Simulation summary

SmO [Fm-3m, no. 225] by r2SCAN => near-Fermi-level density of states (DOS, window half-width ≈ 0.2 eV) 1.140 states/eV per atom, avg. Fermi velocity v$_F$ 1.376 10⁵ m/s, electron spin polarization in an energy window around E$_F$ 86.04 %, highest spin magnetic moment among all atomic sites 5.409 μ_B
bcc Ta, -2% equibiaxial strain in (001) by r2SCAN => near-Fermi-level density of states (DOS, window half-width ≈ 0.2 eV) 1.268 states/eV per atom, avg. Fermi velocity v$_F$ 6.119 10⁵ m/s
TmNiSb [F-43m] by PBEsol => near-Fermi-level density of states (DOS, window half-width ≈ 0.2 eV) 3.192 states/eV per atom, avg. Fermi velocity v$_F$ 0.609 10⁵ m/s, electron spin polarization in an energy window around E$_F$ -89.02 %, highest spin magnetic moment among all atomic sites 1.495 μ_B
PdNiCo$_2$Sn$_4$ [P-3m1, no. 164] by vdW-DF-C09 => near-Fermi-level density of states (DOS, window half-width ≈ 0.2 eV) 0.627 states/eV per atom